gaseous BCl2(NC4H8), name: dichloro(pyrrolidino)borane | G0W0@ωB97X-D3(BJ)//ωB97X-D3(BJ) (remark: not checked against measurements) | binding energy of occupied level 17 (counted from the highest, with levels of like energy grouped) 20.3 eV | binding energy of occupied level 18 (counted from the highest, with levels of like energy grouped) 23.8 eV | binding energy of occupied level 19 (counted from the highest, with levels of like energy grouped) 24.8 eV | binding energy of occupied level 20 (counted from the highest, with levels of like energy grouped) 24.9 eV | binding energy of occupied level 21 (counted from the highest, with levels of like energy grouped) 25.8 eV | binding energy of occupied level 22 (counted from the highest, with levels of like energy grouped) 29.0 eV